When PbCu₂O₃ [Cmmm, #65] is calculated with LDA, the frequency of the lowest Γ-point optical mode (negative values denote imaginary frequencies) is -89.23 cm^-1.